DFT results

Pb5HgS6 in C2/m, +1.6% biaxial strain in the (001) plane by r2SCAN (remark: doubtful) → directionally averaged hole effective mass (harmonic mean) 0.422 m0
Nb1 O8 Si1 Sr1 V1 in P3 by r2SCAN (remark: doubtful) → directionally averaged hole effective mass (harmonic mean) 2.128 m0
Bi1 Cs1 Sr1 in P4/nmm, at 3 GPa by PBEsol → directionally averaged hole effective mass (harmonic mean) 0.632 m0, G_H 5.53 GPa, Young's modulus (Voigt–Reuss–Hill average) 15.51 GPa, single-crystal elastic constant C11 38.45 GPa, single-crystal elastic constant C12 18.02 GPa
C7H7NO2S4 in P21/c, at 2 GPa by r2SCAN+D3(BJ) (remark: doubtful) → directionally averaged hole effective mass (harmonic mean) 4.679 m0
C4H6N4O3Se2 in P-1, -1.6% biaxial strain in the (100) plane by r2SCAN+D3(BJ) (remark: doubtful) → directionally averaged hole effective mass (harmonic mean) 5.705 m0
manganese(II) carbodiimide in P-6m2 by r2SCAN → directionally averaged hole effective mass (harmonic mean) 1.111 m0, largest local magnetic moment (spin contribution) 4.422 μB
C3H12AlN in R3m, +1.2% biaxial strain in the (11-20) plane by rVV10 (remark: doubtful) → directionally averaged hole effective mass (harmonic mean) 2.969 m0
Ag2 O4 Si1 Zn1 in Pc, +1.6% biaxial strain in the (001) plane, other dimensions held by r2SCAN (remark: doubtful) → directionally averaged hole effective mass (harmonic mean) 3.407 m0
Ge5 Si1 in P21/m by r2SCAN → directionally averaged hole effective mass (harmonic mean) 0.092 m0
Al1 K1 Se2 in I4/mcm, -1.2% biaxial strain in the (001) plane by HLE17 → directionally averaged hole effective mass (harmonic mean) 1.488 m0, median optical transition energy E_med 6.980 eV
Br2 C1 Te4 in Pna21 by r2SCAN+rVV10 → directionally averaged hole effective mass (harmonic mean) 1.248 m0
CsCl-type strontium monosulfide by AM05 → directionally averaged hole effective mass (harmonic mean) 0.414 m0
Al4 O12 Ti2 Zr1 in R-3 by PBEsol (remark: doubtful) → directionally averaged hole effective mass (harmonic mean) 1.605 m0
Pb4 S1 Sn1 Te4 in I4/mmm by rSCAN → directionally averaged hole effective mass (harmonic mean) 0.111 m0
ZrGeO4 in I41/a, +6.75% shear strain between [100] and [001] by HSE06 (remark: doubtful) → directionally averaged hole effective mass (harmonic mean) 1.185 m0
C14H4S12 in P-1 by LDA (remark: doubtful) → directionally averaged hole effective mass (harmonic mean) 1.429 m0
Cr1 In1 O4 in P-3m1, on the lattice of MoInO4 by r2SCAN → directionally averaged hole effective mass (harmonic mean) 3.263 m0
ordered Ba0.75Sr0.25O in Amm2 by PBEsol → directionally averaged hole effective mass (harmonic mean) 1.924 m0
Cd1 Pb3 Te4 in R-3m, +2.4% biaxial strain in the (0001) plane by r2SCAN → directionally averaged hole effective mass (harmonic mean) 0.267 m0, ΔE vs. the undeformed cell 7.284 meV/atom, average in-plane normal stress (+ tensile, − compressive) 1.445 GPa
BAl6P2As5 in Imm2, +1% biaxial strain in the (001) plane, other dimensions held by PBEsol → directionally averaged hole effective mass (harmonic mean) 0.274 m0, ΔE vs. the undeformed cell 2.255 meV/atom, average in-plane normal stress (+ tensile, − compressive) 1.721 GPa
Ba2 Bi1 Cl1 in R-3m by r2SCAN+rVV10 → directionally averaged hole effective mass (harmonic mean) 0.545 m0
SiC in P3m1, +2% biaxial strain in the (11-20) plane by revTPSS → directionally averaged hole effective mass (harmonic mean) 0.594 m0 [measured: SiC (6H, P63mc): hole mass 1 m_e (p-type, Hall measurements)]
C6H12N2PdS4 in P-1, at 4.5 GPa by r2SCAN+D3(BJ) → directionally averaged hole effective mass (harmonic mean) 1.993 m0
C2H7N3O2 in P-1, at 1 GPa by r2SCAN+rVV10 (remark: doubtful) → directionally averaged hole effective mass (harmonic mean) 3.093 m0
C18H14N2S4 in P21/c, +1% biaxial strain in the (100) plane by rVV10 (remark: doubtful) → directionally averaged hole effective mass (harmonic mean) 4.705 m0
elemental phosphorus in R-3m, at 4 GPa by r2SCAN+D3(BJ) → directionally averaged hole effective mass (harmonic mean) 0.774 m0 [measured: P (black phosphorus, Cmce) at ambient pressure: hole mass 0.238 m_e (single crystal, cyclotron mass, field perpendicular to ac plane, 10.4 meV, cyclotron resonance)]
Ag1 Ga1 S4 Zn2 in Aem2 by PBEsol (remark: doubtful) → directionally averaged hole effective mass (harmonic mean) 0.826 m0
BAl2N2As in P3m1 by r2SCAN → directionally averaged hole effective mass (harmonic mean) 0.313 m0, median optical transition energy E_med 7.183 eV
Ca3 N1 P2 Y1 in Immm by r2SCAN → directionally averaged hole effective mass (harmonic mean) 0.308 m0
C5H16N2O10P2 in P-1, at 2 GPa by HSE06+D3(BJ) (remark: doubtful) → directionally averaged hole effective mass (harmonic mean) 5.244 m0
Cr1 H6 Li3 in C2/m by PBEsol (remark: doubtful) → directionally averaged hole effective mass (harmonic mean) 5.322 m0
Ag3SO4F in P-43m, -1.2% biaxial strain in the (001) plane by PBEsol → directionally averaged hole effective mass (harmonic mean) 1.318 m0, ΔE vs. the undeformed cell 0.408 meV/atom, average in-plane normal stress (+ tensile, − compressive) -0.366 GPa